Simulation summary

Crystal  Space group  Case  Method  Remark  Result
bare TiN(100)  -  reaction [Cl]* + Ru(EtCp)2 → EtCp* + [Cl]Ru(EtCp) (Ru(EtCp)2 = bis(ethylcyclopentadienyl)ruthenium) at a full inhibitor layer of chlorotrimethylsilane (bound by SiMe3Cl → SiC3H9* + Cl*; 2.2 per nm²), less one molecule per cell,, 1.78 nm² cell  rev-vdW-DF2//r²SCAN+rVV10  not checked against measurements  energy of the separated products relative to the separated reactants 2.07 eV
silicon (Si)  Fd-3m  Si recoil, 144-atom cell, T = 0 K, struck atom bound to 4 Si atoms, initial momentum tilted about 3° from [100] and 52° from the direction of a bonding partner, Si atom 1.4 Å forward along the recoil axis at a lateral offset of 1.9 Å  r²SCAN molecular dynamics  -  max. KE of any other atom (E_PKA = 6.91 eV) 1.0 eV; max. KE of any other atom (E_PKA = 9.95 eV) 1.4 eV; max. KE of any other atom (E_PKA = 11.9 eV) 1.2 eV; max. KE of any other atom (E_PKA = 14.3 eV) 1.8 eV; max. KE of any other atom (E_PKA = 15.7 eV) 1.6 eV; max. KE of any other atom (E_PKA = 17.2 eV) 2.5 eV
a free-standing (011) film of 6 cation layers cut from polar orthorhombic (Pca21) ZrO2  -  polar axis c, 1×2 cell, with 1 × (O²⁻ added on the positive face and O²⁻ taken off on the negative face) per 76 Å² cell  HSE06 on r²SCAN+rVV10 geometries  this method missed its lab check; the k-mesh can miss a band edge  IE from the bulk valence band edge (P⁺ face) 7.06 eV; bulk-based ionization potential (IP) of the negative polar face 6.73 eV
a-SiO2 slab with 4.1 surface OH per nm²  -  reaction [C4H9O3P]H* + Mo(NtBu)2(NMe2)2 → [C4H9O3P]Mo(NtBu)2(NMe2)* + HNMe2 (Mo(NtBu)2(NMe2)2 = bis(tert-butylimido)bis(dimethylamido)molybdenum) at a full inhibitor layer of butylphosphonic acid (bound by BuPO3H2 + OH* → PC4H10O3* + H2O; 3.4 per nm²), less one molecule per cell,, 1.45 nm² supercell  ωB97M-V//r²SCAN+rVV10  not checked against measurements; a lower path may exist; one patch of a glass that a learned potential made; the slab has a lower form; the top may be a constrained point on the way into the layer  TS energy relative to separated reactants -0.82 eV